TiBiFe2O6 [R3] by MACE-MPA-0 (machine-learned potential) (remark: not the ground state) => elastic tensor component C$_{44}$ 21.06 GPa
In3P2As [I-4m2] by PET-OMAD-S (machine-learned potential) => elastic tensor component C$_{44}$ 39.20 GPa, Poisson's ratio ν$_H$ in the Hill approximation 0.295, Vickers hardness predicted by an empirical model 4.397 GPa, polycrystalline longitudinal sound velocity 4.450 km s⁻¹, transverse wave speed c$_T$ in a polycrystalline solid 2.399 km s⁻¹, Debye temperature Θ$_D$ from the average sound velocity 268.0 K